Simulation summary

Crystal  Space group  System  Functional  Remark  Result
SiHCl2 on Co/Si-terminated CoSi(100) with preadsorbed Cp (1.9 nm⁻²)  -  periodic surface cell of 1.56 square nanometres  r²SCAN+rVV10//rev-vdW-DF2  the same calculation in rev-vdW-DF2 missed its lab check on clean surfaces; the slab's lower magnetic state isn't used  formation energy w.r.t. HCl(g) + SiH4(g) + H2(g) -3.48 eV
silicon vacancy close to the Si(001)/Si3N4 interface  -  interface 1, 9.3 Å deep in Si, site with Si coordination number 4, μ_e at the VBM of Si, Si as the atomic reservoir  r2SCAN meta-GGA  one site in one model; not checked against measurements  ΔE_f, charge state +2 4.09 eV; ΔE_f, charge state +1 3.85 eV
Hf on Zn's site near the interface of amorphous HfO2 on amorphous InGaZn4O7  -  1.5 Å into the amorphous InGaZn4O7 from interface 1, at a site bonded to 4 O, Fermi level at the VBM of amorphous InGaZn4O7, against hcp Hf and hcp Zn  r2SCAN meta-GGA  one site in one model; includes a wider rearrangement of the stack; not converged with the cell's size; not checked against measurements  ΔE_f, charge state +2 -8.80 eV
elemental silver  No. 225  neutral monovacancy (V_{Ag})  r2SCAN meta-GGA  not checked against measurements  defect formation energy 0.84 eV
CH2OH(ads) on CO-precovered Rh(211) with a CO areal density of 9.4 × 10^14 cm⁻²  -  periodic surface cell of 1.07 square nanometres  r²SCAN+rVV10//rev-vdW-DF2  the same calculation in rev-vdW-DF2 missed its lab check on clean surfaces; the slab's lower magnetic state isn't used  formation energy w.r.t. CH4(g) + H2O(g) + H2(g) 1.32 eV; weakening of adsorption relative to the clean surface (positive if weaker) 0.79 eV
chlorine incorporated in place of oxygen in an amorphous Ga-Zn-O network (Ga-to-Zn ratio of 1 to 5)  -  O site originally coordinated by two Ga (1.80, 1.82 Å) and one Zn (1.96 Å), Fermi level at the CBM, referenced to ½Cl2 and ½O2  HSE06 hybrid DFT  a learned potential made the glass; not checked against measurements; one site in one model; includes a lasting rearrangement of the glass  ΔE_f (charge +1) 1.76 eV
Al(CH3CH(CH2)CH3)(hfac) adsorbed on Al/Cu-terminated η2-CuAl(001) (axes b < c < a)  -  hfac: hexafluoroacetylacetonate  optB88-vdW//rev-vdW-DF2  the same calculation in rev-vdW-DF2 missed its lab check  E_form (ref. Al(s), CH4(g), H2O(g), HF(g), H2(g)) 6.76 eV
CH3CHOH adsorbed on Mo(110) precovered with 1.1 PhMe per nm²  -  periodic surface cell of 1.75 square nanometres  RPBE//rev-vdW-DF2  the same calculation in rev-vdW-DF2 missed its lab check on clean surfaces  formation energy w.r.t. CH4(g) + H2O(g) + H2(g) 2.21 eV
an O vacancy near the interface of Hf0.5Zr0.5O2/SiO2 on Si(001)  -  3.6 Å into the amorphous Hf0.5Zr0.5O2 from interface 2, the first interface of SiO2 with Hf0.5Zr0.5O2, at a site bonded to 1 Hf + 3 Zr, Fermi level at the VBM of Si, against O2 molecules  r2SCAN meta-GGA  one site in one model; a nearby site is lower; a lower state of another sort isn't counted; not checked against measurements  ΔE_f, charge state +1 4.97 eV
O interstitial in 3:1:2 (In:Ga:Zn) amorphous In-Ga-Zn oxide  -  site hosting a peroxo group at defect charge 0, one O neighboring Zn at 1.99 Å and In at 2.29 and 2.36 Å, its partner In at 2.15 and 2.48 Å, Fermi level at the bottom of the conduction band, with respect to 1/2 O2  r2SCAN meta-GGA  a learned potential made the glass; not checked against measurements, and a related check on crystals missed; one site in one model  ΔE_f (charge 0) 0.94 eV; ΔE_f (charge -2) -0.34 eV
cyclo-CCCH2CH2CCH(O)CH2CH2 adsorbed on Ir(100)  -  -  optB88-vdW//rev-vdW-DF2  the same calculation in rev-vdW-DF2 missed its lab check  formation energy w.r.t. H2O(g) + CH4(g) + H2(g) 6.18 eV
N(CH3)2(ads) on Mo3Si(110) with Si termination and a precoverage of 11.8 Si/nm²  -  periodic surface cell of 1.35 square nanometres  rev-vdW-DF2  this method missed its lab check on clean surfaces; the surface itself rearranges  formation energy w.r.t. CH4(g) + NH3(g) + H2(g) 0.81 eV; weakening of adsorption relative to the clean surface (positive if weaker) -0.16 eV
Si in place of C close to the boundary between the Al2O3 film and the 4H-SiC(0001) substrate  -  5.8 Å into the 4H-SiC from interface 2, the C face, (000-1), of 4H-SiC against Al2O3, at a site bonded to 4 Si, Fermi level at the VBM of 4H-SiC, against Si and graphite  HISS  one site in one model; not checked against measurements  ΔE_f, charge state +2 3.75 eV; ΔE_f, charge state +1 3.55 eV; ΔE_f, charge state 0 4.01 eV
atomic O adsorbed on Si-terminated MnP-type RhSi(011) (axes b < a < c) precovered with 15.2 Si per nm²  -  periodic surface cell of 1.58 square nanometres  RPBE//rev-vdW-DF2  the same calculation in rev-vdW-DF2 missed its lab check on clean surfaces  formation energy w.r.t. H2O(g) + H2(g) -0.91 eV; weakening of adsorption relative to the clean surface (positive if weaker) -1.34 eV
S-on-O substitution near the interface between an amorphous SiO2 overlayer and a MoS2 monolayer  -  3.2 Å into the amorphous SiO2 from interface 2, at a site bonded to 2 Si, Fermi level at the VBM of monolayer MoS2, against orthorhombic S8 and O2 molecules  r²SCAN+rVV10  one site in one model; not checked against measurements  ΔE_f, charge state 0 3.47 eV
CH3N adsorbed on Al-terminated D023-ZrAl3(110)  -  -  r²SCAN+rVV10//rev-vdW-DF2  the same calculation in rev-vdW-DF2 missed its lab check  formation energy w.r.t. CH4(g) + NH3(g) + H2(g) 0.03 eV